Simulation summary

Task: estimate the PBEsol result for MgSn$_{3}$S$_{4}$ (space group R-3m).
Answer: density of states within about 0.2 eV of the Fermi energy 0.042 states/eV per atom, VRH shear modulus G 31.09 GPa, Young's modulus E in the Hill approximation 80.34 GPa, elastic constant C$_{11}$ 99.02 GPa, elastic constant C$_{12}$ 38.42 GPa and elastic constant C$_{13}$ 52.34 GPa

Task: estimate the vdW-DF-cx result for Rh3P2 (space group P-4m2).
Answer: density of states within about 0.2 eV of the Fermi energy 0.512 states/eV per atom

Task: estimate the PBEsol result for Hf$_{5}$Sb$_{4}$ (space group I4/m) (at the lattice parameters of Hf$_{5}$Bi$_{4}$).
Answer: density of states within about 0.2 eV of the Fermi energy 0.936 states/eV per atom

Q: What does r2SCAN give for Hf$_{2}$Ge (space group I4/mcm) (biaxially strained by -0.8% in the (110) plane)?
A: The density of states within about 0.2 eV of the Fermi energy is 0.369 states/eV per atom, the energy difference ΔE with respect to the unstrained lattice is 2.334 meV per atom and the average in-plane normal stress (+ tensile, − compressive) is -2.390 GPa.

Q: What does HSE06 give for CaTaO$_{2}$ (space group C2/m)?
A: The density of states within about 0.2 eV of the Fermi energy is 0.185 states/eV per atom and the ⟨v$_{F}$⟩ is 8.463 10⁵ m/s.

Q: What does PBEsol give for YPd$_{2}$Al$_{3}$ (space group P6/mmm)?
A: The density of states within about 0.2 eV of the Fermi energy is 0.422 states/eV per atom, the VRH shear modulus G is 70.12 GPa, the Young's modulus E in the Hill approximation is 176.9 GPa, the elastic constant C$_{11}$ is 201.3 GPa, the elastic constant C$_{12}$ is 70.47 GPa and the elastic constant C$_{13}$ is 80.55 GPa.

Q: What does PBEsol give for Sc5RuAg4 (space group P4/mmm)?
A: The density of states within about 0.2 eV of the Fermi energy is 0.810 states/eV per atom, the VRH shear modulus G is 40.36 GPa, the Young's modulus E in the Hill approximation is 107.0 GPa, the elastic constant C$_{11}$ is 153.8 GPa, the elastic constant C$_{12}$ is 73.53 GPa and the elastic constant C$_{13}$ is 83.76 GPa.

Task: estimate the r²SCAN+rVV10 result for TiMn$_{2}$Te$_{6}$ (space group C2/m).
Answer: density of states within about 0.2 eV of the Fermi energy 0.504 states/eV per atom, spin polarization near the Fermi level 42.41 % and largest atomic spin magnetic moment 3.396 μB

Task: estimate the LDA result for TiW8 (space group I4/mmm).
Answer: density of states within about 0.2 eV of the Fermi energy 0.371 states/eV per atom

Task: estimate the mBEEF result for Al$_{5}$N$_{3}$PAs (space group R3m) (15 GPa).
Answer: density of states within about 0.2 eV of the Fermi energy 0.121 states/eV per atom

Q: What does HSE06 give for B20 RhSn (4.5 GPa)?
A: The density of states within about 0.2 eV of the Fermi energy is 0.173 states/eV per atom.

Q: What does TASK give for ZnPd3 (space group P63/mmc)?
A: The density of states within about 0.2 eV of the Fermi energy is 0.894 states/eV per atom.

Task: estimate the WC+SOC result for ZrHg2Sb (space group I-4m2) (-2.4% biaxial strain in the (001) plane).
Answer: density of states within about 0.2 eV of the Fermi energy 0.459 states/eV per atom and ⟨v$_{F}$⟩ 4.649 10⁵ m/s

Task: estimate the TM result for Cu$_{5}$SnPb (space group P4/mmm).
Answer: density of states within about 0.2 eV of the Fermi energy 0.317 states/eV per atom

Task: estimate the r2SCAN result for MgRuCuZn (space group Pmmm) (biaxially strained by +2.4% in the (001) plane).
Answer: density of states within about 0.2 eV of the Fermi energy 0.435 states/eV per atom, ⟨v$_{F}$⟩ 4.361 10⁵ m/s, energy difference ΔE with respect to the unstrained lattice 11.55 meV per atom and average in-plane normal stress (+ tensile, − compressive) 5.336 GPa

Task: estimate the revTPSS result for Rb2NbBr2I4 (space group C2/m) (+1.5% uniaxial strain along [100]).
Answer: density of states within about 0.2 eV of the Fermi energy 1.105 states/eV per atom

Task: estimate the LDA result for KHgCl3 (space group Pm-3m).
Answer: density of states within about 0.2 eV of the Fermi energy 0.129 states/eV per atom, VRH shear modulus G 10.46 GPa, Young's modulus E in the Hill approximation 28.83 GPa, elastic constant C$_{11}$ 66.55 GPa, elastic constant C$_{12}$ 25.67 GPa and elastic constant C$_{44}$ 6.45 GPa

Task: estimate the SCAN+rVV10 result for MoWGe$_{2}$Si$_{2}$ (space group C2/m) (2.5 GPa).
Answer: density of states within about 0.2 eV of the Fermi energy 0.094 states/eV per atom

Q: What does r2SCAN give for Ti2TaVGe2 (space group Immm)?
A: The density of states within about 0.2 eV of the Fermi energy is 0.502 states/eV per atom.

Task: estimate the r2SCAN result for Ti$_{3}$Co$_{5}$Al$_{2}$ (space group P4/mmm) (biaxially strained by +1.2% in the (001) plane).
Answer: density of states within about 0.2 eV of the Fermi energy 0.355 states/eV per atom, spin polarization near the Fermi level 82.83 % and largest atomic spin magnetic moment 1.328 μB

Task: estimate the PBEsol result for Fe5BiSe4 (space group Immm) (remark: not the ground state; doubtful: it relaxed to a cell whose proportions differ from the given one's by over 8%).
Answer: density of states within about 0.2 eV of the Fermi energy 1.454 states/eV per atom, spin polarization near the Fermi level -68.81 % and largest atomic spin magnetic moment 2.832 μB

Task: estimate the HSE06 result for Re$_{3}$Ge (space group I4/mmm) (at the lattice parameters of Mn$_{3}$Ge).
Answer: density of states within about 0.2 eV of the Fermi energy 0.705 states/eV per atom and ⟨v$_{F}$⟩ 6.192 10⁵ m/s

Task: estimate the HSE06 result for Pd$_{3}$Ni$_{2}$AgIn$_{2}$ (space group R3m).
Answer: density of states within about 0.2 eV of the Fermi energy 0.401 states/eV per atom

Task: estimate the LDA result for FeAgCu$_{2}$ (space group I-4m2).
Answer: density of states within about 0.2 eV of the Fermi energy 0.853 states/eV per atom, ⟨v$_{F}$⟩ 2.877 10⁵ m/s, spin polarization near the Fermi level -67.25 %, VRH shear modulus G 51.22 GPa, Young's modulus E in the Hill approximation 139.9 GPa and elastic constant C$_{11}$ 203.2 GPa